DFT results

1. LaAu2ZnAl2 [C2/m], Ga substitutional on Au, 1 in 8: MACE-MPA-0 (machine-learned potential) substitution energy 0.6 eV
2. alpha′-gallium(III) sulfide [Cc], Hf substitutional on Ga (site 2 of 2), 1 in 12: PET-OMat-S (machine-learned potential) substitution energy -1.2 eV
3. Sr2Pd4In3Ga [P-4m2], Y substitutional on Sr, 1 in 8: HSE06 (remark: doubtful: it includes the strain energy of another functional's geometry) substitution energy 0.0 eV
4. Ga2PAs [Pm], Se substituting for P (site 1 of 4), 1 in 8: HSE06 (remark: doubtful: it includes the strain energy of another functional's geometry) substitution energy 0.9 eV
5. Hf3Ta2NbC6 [P3m1], Sc substitutional on Hf (site 2 of 3), 1 in 9: OFR2 (remark: doubtful: it includes the strain energy of another functional's geometry) substitution energy 0.6 eV
6. triclinic CaGe2O5, Si substitutional on O (site 1 of 5), 1 in 20: HSE06 substitution energy 5.7 eV
7. scandium monotelluride [P63/mmc], Pb substitutional on Sc, 1 in 16: TM (remark: doubtful: it includes the strain energy of another functional's geometry) substitution energy 2.6 eV
8. HfCo2Al5 [I4/mmm], Mn substitutional on Co, 1 in 8: GGA-PBEsol substitution energy 1.1 eV
9. Ba3W2O9 [R-3c], Se substitutional on W, 1 in 4: r²SCAN substitution energy 7.1 eV
10. AgCuZnSiTe4 [I-4], Ge substitutional on Si, 1 in 4: HSE06 (remark: doubtful: it includes the strain energy of another functional's geometry) substitution energy 0.1 eV
11. CZTS [I-4], Bi substitutional on Zn, 1 in 4: GGA-PBEsol substitution energy 2.5 eV
12. delafossite silver indium oxide, Sc substitutional on Ag, 1 in 7: HSE06 (remark: doubtful: it includes the strain energy of another functional's geometry) substitution energy -2.5 eV